DFT results

Compound  Method  Remark  Squared Drude plasma energy (along a) [eV²]  Squared Drude plasma energy (along c) [eV²]
NiAs-type NiSb  PBEsol  not checked against measurements  42.7  36.0